DFT results

monoclinic zirconia (P21/c), Ag replacing Zr, charge +2, spin 1/2, about C1 symmetry, nucleus: O with 1 Ag at 2.10 Å and 3 Zr at 2.24 to 2.57 Å, 2.57 Å from the atom with the most spin; HSE06 (remark: a lower, rearranged state exists); integrated p spin density inside the atomic PAW sphere 0.068 electrons